Crystal  Space group  Case  Functional  Remark  Result
InGaZnO4 in the amorphous state  -  O atom (bonded to 2 In and 2 Zn; 3.18 Å from the defect) at an O vacancy holding one H (charge +1; as H on metal; the missing O was bonded to 2 Ga and 1 Zn; nearest metals Ga at 1.9 Å, Zn at 2.4 Å, Ga at 2.9 Å, Ga at 3.0 Å and In at 3.5 Å)  DFT-r2SCAN  not checked against measurements; a learned potential made the glass; without the cell's charged background, about 0.2 eV higher per unit of positive charge; with the core hole its sign may differ  initial-state chemical shift of the O 1s binding energy from its mean in the defect-free film -0.72 eV; initial-state ΔBE(O 1s) vs. the same atom without the defect -0.01 eV
amorphous InGaZnO_x (In/Ga/Zn molar ratio 4/1/1)  -  O atom (bonded to 4 In at 2.13 to 2.29 Å) (the lower in coupling of 2 such), melt-quench model no. 4, without defects  r2SCAN with semicore states  such values missed their lab check; a learned potential made the glass  ¹⁷O QCC (C_Q) -2.11 MHz
zinc-blende GeSi  F-43m  O_i-B_Ge associate, ordered alloy phase, net charge -1  DFT-r2SCAN  such values missed their lab check; one k-point can split like atoms by about 0.3 eV; the frozen core may make Si's shifts 10 to 20% too large  Si 2p XPS binding energy shift from the pristine host (initial-state approximation, one atom 2.3 Å away from the defect center) -0.05 eV; initial-state Si 2p BE shift vs. the perfect crystal (avg. of 3 atoms, 2.4 Å from defect center) -0.60 eV
the gas-phase reaction CoCp(CO)2 + SiH(NH2)3 → CoH(CO)2 + Si(NH2)3(cyclo[CHCHCHCHCH])  -  second reactant: a molecular model of a hydride on nitride; surface modeled: silicon nitride  ωB97X-D3(BJ)  another of the model's groups binds in the highest saddle, which may lie too low  ΔS‡ (298 K, 1 bar, singlet path, vs. separated reactants) -204.0 J/(mol K); zero-point energy correction to the activation enthalpy from separated reactants (singlet pathway) 0.8 kJ/mol